Calculations on a-Hf₀.₆₂La₀.₃₈O₁.₁₆₄N₀.₄₃₁ with r2SCAN+rVV10 (remark: a learned potential made the glass) yield a mass density (ρ) of 8.244 g/cc, a Young's modulus E of 124 GPa, a mean cationic coordination number ⟨CN⟩ of 6.24, a mean bond length ⟨d⟩ of 2.290 angstrom and a formation energy E_f of -3.16 eV/atom.
Calculations on amorphous 70.5ZnO–25.9SnO₂–3.6In₂O₃ (mol%) with DFT (r2SCAN) (remark: a learned potential made the glass) yield an ε(0) of 14.4.
Calculations on amorphous 80SiO₂–20SrO (mol%) with r2SCAN+rVV10 (remark: a learned potential made the glass) yield a mass density (ρ) of 2.764 g/cc, a Young's modulus E of 58.3 GPa, a mean cationic coordination number ⟨CN⟩ of 4.49, a mean bond length ⟨d⟩ of 1.906 angstrom and a formation energy E_f of -3.05 eV/atom.
With DFT (r2SCAN), we obtain for amorphous Ti56Al44 oxide (remark: a learned potential made the glass) an ε(0) of 18.8.
Calculations on a-Si₀.₅₅Mg₀.₄Ba₀.₀₅O₀.₇₄₃N₀.₅₃₈ with r2SCAN+rVV10 (remark: a learned potential made the glass) yield a mass density (ρ) of 3.089 g/cc, a Young's modulus E of 129 GPa, a mean cationic coordination number ⟨CN⟩ of 4.46, a mean bond length ⟨d⟩ of 1.958 angstrom and a formation energy E_f of -2.19 eV/atom.
With r2SCAN+rVV10, we obtain for amorphous 52La₂O₃–33Y₂O₃–15Sc₂O₃ (mol%) (remark: a learned potential made the glass) a mass density (ρ) of 5.657 g/cc, a Young's modulus E of 93.5 GPa, a mean cationic coordination number ⟨CN⟩ of 6.24, a mean bond length ⟨d⟩ of 2.353 angstrom and a formation energy E_f of -3.73 eV/atom.
With r2SCAN+rVV10, we obtain for amorphous Zn39Sn31Ga30 oxide (remark: a learned potential made the glass) a mass density (ρ) of 5.905 g/cc, a Young's modulus E of 113 GPa, a mean cationic coordination number ⟨CN⟩ of 4.90, a mean bond length ⟨d⟩ of 1.995 angstrom and a formation energy E_f of -1.77 eV/atom.
With DFT (r2SCAN), we obtain for amorphous Si70P16Mg14 oxide (remark: a learned potential made the glass) an ε(0) of 4.65.
Calculations on a-Ge₁₅Se₈₅ with r2SCAN with HSE06's shift (remark: a learned potential made the glass; this method failed a lab check: Tauc gap, between like materials) yield a computed Tauc-plot optical bandgap of 1.54 eV.
Calculations on Co₈₀Zr₁₃Fe₇ metallic glass with DFT (r2SCAN) (remark: a learned potential made the glass) yield a mass density (ρ) of 8.414 g/cc, a mean coordination number ⟨r⟩ of 12.6, a mean bond length ⟨d⟩ of 2.604 angstrom and a formation energy E_f of -0.00957 eV/atom.
Calculations on amorphous 67.1SiO₂–17.6P₂O₅–15.3CaO (mol%) with DFT (r2SCAN) (remark: a learned potential made the glass) yield an ε(0) of 4.56.
Calculations on amorphous 24.2B₂O₃–48.4SiO₂–27.3ZrO₂ (mol%) with r2SCAN+rVV10 (remark: a learned potential made the glass) yield a mass density (ρ) of 2.717 g/cc, a Young's modulus E of 49.2 GPa, a mean cationic coordination number ⟨CN⟩ of 3.98, a mean bond length ⟨d⟩ of 1.689 angstrom and a formation energy E_f of -2.93 eV/atom.